Computed values

crystal, symmetry, case, theory, remark, vacuum work function [eV]
NbPdZn2, -, "(110) film, about 8 Å thick (on the ordered crystal's own axes), with Ta for the outermost Nb", PBEsol, -, 4.51
YHfP₂, -, "thin film exposing the (112̄0) face, roughly 8 angstroms thick, using the ordered phase's crystallographic axes", rev-vdW-DF2+U+SOC, -, 4.01
Ti₄Fe, No. 87, "(100)-oriented surface, 14.1 Å thick", LDA, -, 3.70
HfZrO, No. 156, "(112̄0)-oriented surface, 4.8 Å thick", r2SCAN, -, 3.23
SrIrBN, No. 129, "(100)-oriented surface, 13.1 Å thick", PBEsol, -, 3.68
YAgAl₄Ge₂, No. 166, "(112̄0)-oriented surface, 10.5 Å thick", PBEsol, -, 4.31
BaPdGe, No. 198, "(110)-oriented surface, 14.3 Å thick", TASK, -, 1.63
NaSO₂, No. 13, "(001)-oriented surface, 8.6 Å thick", HSE06, -, 4.20
YWN₂, No. 62, "(001)-oriented surface, 5.2 Å thick", PBEsol, -, 4.42
Mn2Ga2Se5, -, "Si substituting for Ga in a sheet, 25% Si", HSEsol, not the ground state; doubtful: this k-mesh is coarse for a metal, 3.74
Ta₂NbAsP₂, No. 38, "(110)-oriented surface, 9.5 Å thick", r²SCAN+D3(BJ)-ATM+SOC, -, 4.48
Ti₃TaMn₂, -, "thin film exposing the (101) face, roughly 11 angstroms thick, using the ordered phase's crystallographic axes", r2SCAN, doubtful, 3.77
ScSeCl, -, "point defect v_Sc× in a sheet, 36-site supercell", PBEsol, doubtful, 6.51
NbW2Mo4, I4mm, "(100) surface, 4.7 Å film", r2SCAN, -, 3.89
SrRhZn, No. 129, "(100)-oriented surface, 11.2 Å thick", HSE06, -, 2.83
Pd₂AsTe, -, "thin film exposing the (112̄0) face, ~8 Å thick", TM, -, 4.80
Ti₂TaGe₂, No. 127, "(100)-oriented surface, 10.2 Å thick", HSE03+SOC, -, 4.17
GaAlAs₂, No. 164, "(112̄0)-oriented surface, 5.6 Å thick", r2SCAN, doubtful: the cell's symmetry or starting geometry may have kept it from a lower structure, 5.37
ThPtIn, P-62m, "(10-10) surface, 6.5 Å film", HSE06, -, 3.13
AgAl, No. 59, "(001)-oriented surface, 4.7 Å thick", PBEsol, doubtful, 4.26
LaIr₂Al₃, No. 63, "(110)-oriented surface, 12.3 Å thick", PBEsol, -, 3.34
Ba₂SrReO₆, No. 12, "(010)-oriented surface, 8.9 Å thick", HSE06, -, 2.53
Y3IrNi2Al3, P-62m, "(10-10) surface, 18.1 Å film", r2SCAN, -, 3.04
Mg6La2Ge3, -, "(10-10) film, about 7 Å thick (on the ordered crystal's own axes), with Pb for the outermost Ge", HSE06, doubtful: this k-mesh is coarse for a metal, 3.81